C6H12Bi2O8 (#2); r2SCAN+D3(BJ); ΔEf: -0.56 eV atom⁻¹
Sc5P4S (#139); HSE06; ΔEf: -1.82 eV atom⁻¹
CaPb2Te3 (P-3m1); HSE06; ΔEf: -0.91 eV atom⁻¹
Mg2ZnAl (#194); HSE06 (remark: doubtful: it includes the strain energy of another functional's geometry); ΔEf: 0.04 eV atom⁻¹
Ir3NiGe4 (Pm); PBEsol; ΔEf: -0.36 eV atom⁻¹
Ag6AsPTe8 (#6); MS0 (remark: doubtful: it includes the strain energy of another functional's geometry); ΔEf: 0.00 eV atom⁻¹
silicon(IV) sulfide (#194); LDA; ΔEf: -0.36 eV atom⁻¹; vs expt.: SiS2 (Ibam): formation enthalpy -250.6 kJ/mol (298 K)
C20H12Cl2N4O4 (#9); HSE06+D3(BJ) (remark: doubtful: it includes the strain energy of another functional's geometry); ΔEf: -0.14 eV atom⁻¹
CeRuSbO (#129); HSE06; ΔEf: -2.00 eV atom⁻¹
MgTi2Pt4Zn (#166); MS-PBEl (remark: doubtful: it includes the strain energy of another functional's geometry); ΔEf: -0.86 eV atom⁻¹
La2PdNiSb2 (#187); PBEsol; ΔEf: -0.99 eV atom⁻¹
SrCaAl2O5 (Cm); PBEsol+D3 (remark: doubtful: it includes the strain energy of another functional's geometry); ΔEf: -3.22 eV atom⁻¹
AgCu2 (#63); MACE-MPA-0 (machine-learned potential); ΔEf: 0.09 eV atom⁻¹
ZnGeIn2O5 (#156); r2SCAN+rVV10; ΔEf: -1.40 eV atom⁻¹
ordered Cd0.5Zn0.5Te (#33); r2SCAN; ΔEf: -0.56 eV atom⁻¹
PbHfSiO5 (#15); r2SCAN; ΔEf: -2.95 eV atom⁻¹
ZnWSe4 (#15); LDA (remark: doubtful: it includes the strain energy of another functional's geometry); ΔEf: -0.12 eV atom⁻¹
magnesium manganese(III) oxide (#160); PBEsol (remark: not the ground state); ΔEf: -2.02 eV atom⁻¹
SnVS2Se2 (P-3m1); rVV10; ΔEf: -0.53 eV atom⁻¹
Au2Pb (Fm-3m); HSE06; ΔEf: 0.22 eV atom⁻¹; vs expt.: Au2Pb (MgCu2 type (C15), Fd-3m): formation enthalpy -1.2 kJ/mol (298 K)
CuGePS (#160); r2SCAN; ΔEf: -0.30 eV atom⁻¹
SrCd2As2 (P-3m1); MACE-MPA-0 (machine-learned potential); ΔEf: -0.64 eV atom⁻¹
Zn2GaIn (Pmma); MACE-MPA-0 (machine-learned potential); ΔEf: 0.05 eV atom⁻¹
TiCo3CuAl (#38); MACE-MPA-0 (machine-learned potential); ΔEf: -0.22 eV atom⁻¹
LaTlSeTe (#160); BLYP; ΔEf: -1.41 eV atom⁻¹
Ba3MgTa2S9 (P-3m1); WC (remark: doubtful: it includes the strain energy of another functional's geometry); ΔEf: -1.64 eV atom⁻¹
MgSnSi2O7 (C2); LDA (remark: doubtful: it includes the strain energy of another functional's geometry); ΔEf: -2.84 eV atom⁻¹
WNiRu (Cmmm); r2SCAN; ΔEf: 0.10 eV atom⁻¹
ordered W0.5Mo0.5Se2 (#35); vdW-DF-cx (remark: doubtful: it includes the strain energy of another functional's geometry); ΔEf: -0.62 eV atom⁻¹
Cu2Zn2F7 (#12); PBEsol; ΔEf: -1.74 eV atom⁻¹
B5PAs2Sb2 (#119); r2SCAN; ΔEf: 0.08 eV atom⁻¹
LaAlTa2O8 (#82); HSE06 (remark: doubtful: it includes the strain energy of another functional's geometry); ΔEf: -3.04 eV atom⁻¹